Within r2SCAN meta-GGA, ZrCdRb2O4 (I-4, tetragonal) (remark: without LO-TO splitting) is found to have a highest-frequency Γ mode without LO–TO splitting of 730 cm⁻¹.
Within r2SCAN meta-GGA, Y2Pt3Si (R-3m) (on the lattice of Y2Rh3Si) is found to have a mean density of states in a window of roughly ±0.2 eV centred on E_F of 0.399 states/eV per atom, a polarization-averaged intraband plasma energy of 4.931 eV, a ħω_p,ab of 3.879 eV, an intraband plasma energy for polarisation parallel to the c axis of 6.546 eV, a direction-averaged resistivity scaling figure of merit (ρ_0λ) of 13.64 10⁻¹⁶ Ω m² and an in-plane ρ_0 × λ (⊥ c) of 19.49 10⁻¹⁶ Ω m².
Within HSEsol, B2 nickel monoaluminide (Pm-3m, cubic) (strained +4.5% in shear between [001] and [110]) (remark: without LO-TO splitting) is found to have a highest-frequency Γ mode without LO–TO splitting of 332 cm⁻¹.
HfVB4 (Pmma) (2 + 2 superlattice) was studied in r2SCAN meta-GGA, where its EPC constant λ equals 0.627 and its 300 K electron mean free path equals 4.524 nm.
Within PBEsol+SOC, VRb2F4 (I4/mmm, tetragonal) (biaxial ε_∥ = -1%, (001) plane) is found to have a magnetic moment of 0.0 Bohr magnetons per atom.
GaCdCaSr (F-43m, cubic) was studied in GGA-PBEsol, where its lowest q = 0 optical phonon frequency ν_opt (minus sign if imaginary) equals 68.07 cm⁻¹, its EPC constant λ equals 0.591 and its 300 K electron mean free path equals 4.942 nm.
Ga2NiRhLa (I-4m2, tetragonal) (fixed SrRhNiGa2 cell) was studied in GGA-PBEsol, where its electrical resistivity at 300 K equals 36 uOhm cm.
Sc2PN (P4/mmm, tetragonal) (under 1.5 GPa) was studied in r2SCAN meta-GGA, where its mean density of states in a window of roughly ±0.2 eV centred on E_F equals 0.060 states/eV per atom.
Within EAM (force field), AlAgCo2 (Fmmm, orthorhombic) is found to have a highest zone-center phonon frequency of the computed cell of 315.3 cm⁻¹.
Within rVV10, I8Br3Cl (P1, triclinic) is found to have a CBM effective mass of 0.72 m0.
Within PET-OMAD-S (machine-learned potential), Al3AgAs2Te2 (P-4m2, tetragonal) is found to have an E_f of -0.3 eV per atom.
Within GGA-PBEsol, Ba2PBr (R-3m, rhombohedral) (fixed Ba2PCl cell) (remark: without LO-TO splitting) is found to have a highest-frequency Γ mode without LO–TO splitting of 218 cm⁻¹.
Within PBEsol+SOC, AlMoO4 (Cmmm, orthorhombic) (fixed MoInO4 cell) is found to have a magnetic moment of 0.2 Bohr magnetons per atom.
Within PBEsol+D3(BJ), body-centered tetragonal indium (+2% axial strain in the [001] direction) (remark: doubtful: the k-mesh, or the interpolation on it, may be too coarse) is found to have an E(ε) − E(0) of 0.675 meV atom⁻¹ and an applied uniaxial stress (σ > 0 for tension) of 0.295 GPa.
PbZrHf (P4/nmm, tetragonal) was studied in GGA-PBEsol, where its cell volume per atom equals 23 Å³/atom.
Within GGA-PBEsol, TiSnSi2O7 (C2, monoclinic) (remark: without LO-TO splitting) is found to have a highest-frequency Γ mode without LO–TO splitting of 983 cm⁻¹.